Simulation summary

## Ba2SrCaSb2O (space group Immm, no. 71)
r²SCAN+rVV10 results
O 2p orbital occupancy per atom: 5.4
band center ε_2p − E_VBM of occupied O states: -3.18 eV

## Ta2VB4 (space group Immm, no. 71)
DFT (r2SCAN) results
Ta 5d orbital occupancy per atom: 4.0
mean energy of the filled tantalum 5d states measured from the Fermi level: -3.76 eV
V 3d orbital occupancy per atom: 3.9
mean energy of the filled vanadium 3d states measured from the Fermi level: -2.96 eV
B 2p orbital occupancy per atom: 2.6
mean energy of the filled boron 2p states measured from the Fermi level: -5.59 eV

## CaAg3Ge2 (space group Immm, no. 71)
DFT (r2SCAN) results
Ag 4d orbital occupancy per atom: 9.8
mean energy of the filled silver 4d states measured from the Fermi level: -4.91 eV
Ge 4s orbital occupancy per atom: 1.6
mean energy of the filled germanium 4s states measured from the Fermi level: -8.48 eV
Ge 4p orbital occupancy per atom: 3.5
mean energy of the filled germanium 4p states measured from the Fermi level: -2.70 eV

## MgSn3Br2Cl6 (space group C2/m, no. 12)
r²SCAN+rVV10 results
Sn 5s orbital occupancy per atom: 2.0
band center ε_5s − E_VBM of occupied Sn states: -4.98 eV
Sn 5p orbital occupancy per atom: 1.3
Br 4p orbital occupancy per atom: 5.3
band center ε_4p − E_VBM of occupied Br states: -2.55 eV
Cl 3p orbital occupancy per atom: 5.5

## Ni14GaAs (space group P4/mmm)
DFT (r2SCAN) results
Ni 3d orbital occupancy per atom: 8.8
mean energy of the filled nickel 3d states measured from the Fermi level: -2.27 eV
Ga 4s orbital occupancy per atom: 1.3
mean energy of the filled gallium 4s states measured from the Fermi level: -7.94 eV
Ga 4p orbital occupancy per atom: 2.6
mean energy of the filled gallium 4p states measured from the Fermi level: -4.50 eV

## CsHgF5 (space group Imma, no. 74)
DFT (r2SCAN) results
Cs 5p orbital occupancy per atom: 6.0
mean energy of the filled cesium 5p states measured from the Fermi level: -5.42 eV
Hg 5d orbital occupancy per atom: 9.1
mean energy of the filled mercury 5d states measured from the Fermi level: -6.86 eV
F 2p orbital occupancy per atom: 5.6
mean energy of the filled fluorine 2p states measured from the Fermi level: -2.93 eV

## C6H4BrHgNO2 (space group C2/c, no. 15)
r²SCAN+rVV10 results
N 2p orbital occupancy per atom: 3.6
band center ε_2p − E_VBM of occupied N states: -4.74 eV
H 1s orbital occupancy per atom: 0.7
band center ε_1s − E_VBM of occupied H states: -5.85 eV
Hg 5d orbital occupancy per atom: 9.9
band center ε_5d − E_VBM of occupied Hg states: -5.17 eV

## Y2MgRh4As3 (space group P-4m2, no. 115)
DFT (r2SCAN) results
Y 4d orbital occupancy per atom: 2.0
mean energy of the filled yttrium 4d states measured from the Fermi level: -2.80 eV
Rh 4d orbital occupancy per atom: 8.4
mean energy of the filled rhodium 4d states measured from the Fermi level: -2.84 eV
As 4s orbital occupancy per atom: 1.5
mean energy of the filled arsenic 4s states measured from the Fermi level: -12.20 eV